According to GGA-PBEsol, PdNi₅ (P6̄m2, no. 187) has a cell volume per atom of 11.3 Å³ per atom.
According to r²SCAN, Mg2PtAg3O6 (C2/m) has a cell volume per atom of 12.5 Å³ per atom.
According to r²SCAN, Ti₆N₅ (C2/m, no. 12) has a cell volume per atom of 10.3 Å³ per atom.
At the r2SCAN+D3(BJ) level, ScSb₃Se₄Te₂ (Pm, no. 6) shows a cell volume per atom of 28.2 Å³ per atom.